{"formula": "SrPd2Sb2", "case": "(100) film, about 14 Å thick", "xc": "DFT-PBEsol", "work function [eV]": 4.08}